DFT results

| crystal | space group | system | functional | remark | result |
|---|---|---|---|---|---|
| amorphous InGaZnO4 | - | Zn atom (bonded to 5 O; 3.80 Å from the defect) at an O vacancy holding one H (charge -1; as H on metal; the missing O was bonded to 1 In and 3 Ga; nearest metals Ga at 2.0 Å, Ga at 2.2 Å, Ga at 2.5 Å, In at 2.5 Å and In at 2.9 Å) | r²SCAN | not checked against measurements; a learned potential made the glass; metals trap two of the electrons, and in HSE06 such forms are almost never as stable as charge +1; without the cell's charged background, about 0.2 eV higher per unit of positive charge; with the core hole its sign may differ | initial-state ΔBE(Zn 1s) vs. the Zn mean in the defect-free film -0.25 eV; initial-state Zn 1s core-level binding energy shift relative to the same atom in the defect-free structure -0.05 eV |
| CH3CHOH* dissociation to CH2CHOH* + H* at the (111) surface of copper | - | - | rev-vdW-DF2 | this method missed its lab check | Ea from the adsorbed reactant 0.81 eV |
| amorphous In-Ga-Zn oxide (In:Ga:Zn = 1:2:1) | - | O atom (bonded to 1 In and 2 Ga; 3.25 Å from the defect) at an O vacancy holding one H (charge -1; as H on metal; the missing O was bonded to 1 In and 2 Ga; nearest metals In at 1.6 Å, Ga at 1.7 Å, Ga at 2.0 Å, Zn at 3.4 Å and In at 3.8 Å) | r²SCAN | such values missed their lab check; a learned potential made the glass; metals trap two of the electrons, and in HSE06 such forms are almost never as stable as charge +1 | electric quadrupole coupling constant C_Q of the O-17 nucleus 4.67 MHz; quadrupole asymmetry parameter η 0.09 |
| non-crystalline Si3N4 with 4.3 surface NH2 and 4.3 surface NH per square nanometer | - | reaction C4H11N* → C4H8 + H2N* + H* at a full inhibitor layer of butylamine (bound by BuNH2 → C4H11N*; 1.7 per nm²), supercell area of 1.16 nm² | transition-state theory on HSE06-D3(BJ)//r²SCAN+rVV10 | r2SCAN+rVV10 missed its lab check on layers' densities and losses; its edge-sharing tetrahedra may be unusually reactive; one patch of a glass that a learned potential made; other bonds change too; the initial surface has a lower form; the slab has a lower form | Arrhenius Ea,fwd at 250 °C 1.20 eV; log10 of the first-order rate constant of the forward reaction in s⁻¹ at 250 °C 1.3 |
| OH-terminated α-quartz SiO2(0001) with 9.7 geminal OH groups per nm² | - | ordered monolayer of the silanetriol C2H8O3Si (O-H* + R-Si(OH)3 → O-Si(OH)2R* + H2O, R = ethyl), Γ = 4.87 molecules nm⁻², 1/cell | optB88-vdW on rev-vdW-DF2 geometries | not checked against measurements; the silanes aren't cross-linked | monolayer formation energy per molecule from the uncoated substrate and the vapor (negative values favorable) -0.72 eV |
| Ru | P63/mmc | step edge parallel to [-12-10] (vicinal tilt toward (0001)) between (10-11) terraces, vicinal surface: (10-12), unreconstructed, step height: one layer, terrace width: 6.0 Å, terrace termination: short d12, edge termination: 2nd lowest PBEsol energy, min. CN: 7 (Ru) | LDA on rescaled PBEsol geometries | the same calculation in r2SCAN+rVV10 missed its lab check; depends on the convention for the terraces' area, here their perpendicular projection | step energy per repeat unit along the edge 499 meV; step line energy 186.4 meV/Å |
| rock-salt MgO | - | sodium on the magnesium site, defect charge -1, carrier-phonon scattering not included | HSE06 (partly with r²SCAN force constants) + T-matrix and Boltzmann transport | the same calculation in r2SCAN missed its lab check on dopants that give free carriers; the defect's scattering is probably a little low | critical defect density nc for a 10% loss of lattice thermal conductivity (LTC) at room temperature 1.6e+20 cm⁻³ |
| SiH2Cl2 over fluorinated β-Ga2O3(010) bearing F at 2.9 nm⁻² in terminal and 8.7 nm⁻² in bridging sites | - | non-dissociative adsorption, θ = 0.73 nm⁻² | r²SCAN+rVV10 | the surface is metastable, as it has a lower form; at best metastable, as a reacted form is lower in r2SCAN+rVV10 | distortion energy of the surface on adsorption 0.68 eV; distortion energy of the adsorbate, E_dist,ads 1.10 eV; interaction energy between the deformed adsorbate and the deformed surface -2.68 eV; adsorption energy contribution from nonlocal vdW correlation -0.37 eV; ΔE_ZPE on adsorption 0.05 eV; highest normal-mode wavenumber of the adsorbate in the harmonic approximation 2274 cm^-1 |
| SiH2(NEt2)2 adsorbed on bare CoSi2(111), ending in a Si-Co-Si trilayer | - | non-dissociative adsorption, θ = 0.91 nm⁻² | r²SCAN+rVV10 | partly dissociated, with a bond stretched by over 18%; at best metastable, as a reacted form is lower in r2SCAN+rVV10 | Bader charge on the adsorbate (net, positive for electron loss) -0.86 e; adsorption-induced work function change -1.46 eV |
| Cl-passivated Si(001)-(2×1) with rebonded SB step edges | - | reaction PH3(g) + Cl* → PH2* + HCl(g) (exchange with a surface group; the two bonds swap partners) at a surface Si atom that is rebonded to a step, surface supercell of 4.73 nm² | rev-vdW-DF2//r²SCAN+rVV10 | not checked against measurements; a higher saddle may lie on the way; includes a rearrangement after desorption; the saddle covers only a later part of the step | maximum uphill energy along the full pathway through desorption, from any state to any later one 0.94 eV |
| Cu atom dissolved interstitially in amorphous AlN | - | averaged over cells with only the lowest-energy site of each counted | r²SCAN | not checked against measurements; a learned potential made the glass; a charge between them is left out, as it didn't stay on the guest | trap level Et − Ev (-1/+1) 1.97 eV |
| bare InP(110) following fluorine adsorption, 12.2 × 10¹⁴ cm⁻² F added | - | reaction 1/2 F2(g) → F(surface), cell area 1.47 nm² | r²SCAN+rVV10 | this method missed its lab check on metals; a rebuilt layer, which a real surface needn't reach | ΔEr averaged over coverage from 0 to this value -3.54 eV; average reaction energy from 10.9 per nm² to this coverage -3.45 eV |